Simulation summary

a-InGaO (In:Ga = 1:5), Ga atom (bonded to 5 O; 2.81 Å from the defect) at an O vacancy holding one H (charge -1; as H on metal; the missing O was bonded to 4 Ga; nearest metals Ga at 1.4 Å, Ga at 1.8 Å, Ga at 2.3 Å, Ga at 2.5 Å and Ga at 3.3 Å)
functional: r2SCAN meta-GGA
remark: such values missed their lab check; a learned potential made the glass; it may ionize in a larger cell; metals trap two of the electrons, and in HSE06 such forms are almost never as stable as charge +1; the sign means little, as η is near 1
⁷¹Ga NMR quadrupolar coupling parameter C_Q: -27.7 MHz
asymmetry parameter of the nuclear quadrupole interaction: 0.97

amorphous Ga-Zn oxide (Ga:Zn = 2:1), Ga atom (bonded to 5 O at 1.83 to 2.13 Å), defect-free, quenched sample 6
functional: LAK on r2SCAN geometries
remark: such values missed their lab check; a learned potential made the glass
⁷¹Ga NMR quadrupolar coupling parameter C_Q: -12.4 MHz

a-GaZnO (Ga:Zn = 5:1), Ga atom (bonded to 4 O; 3.90 Å from the defect) at an O vacancy (charge 0; the missing O was bonded to 2 Ga and 1 Zn; nearest metals Ga at 1.6 Å, Ga at 1.6 Å, Zn at 2.3 Å, Ga at 2.9 Å and Ga at 3.2 Å)
functional: HSE06 on r2SCAN geometries
remark: such values missed their lab check; a learned potential made the glass
⁷¹Ga NMR quadrupolar coupling parameter C_Q: -11.5 MHz

a-Ga2O3, Ga atom (neighbours O at 1.84, 1.89, 1.94, 2.00 and 2.05 Å; nearest metal Ga at 3.04 Å; 2.52 Å from the defect) at interstitial H (charge +1; as a hydroxyl; nearest metals Ga at 2.4 Å, Ga at 2.5 Å, Ga at 3.0 Å, Ga at 3.1 Å and Ga at 3.2 Å)
functional: r2SCAN meta-GGA
remark: such values missed their lab check; a learned potential made the glass
⁷¹Ga NMR quadrupolar coupling parameter C_Q: -11.8 MHz
asymmetry parameter of the nuclear quadrupole interaction: 0.80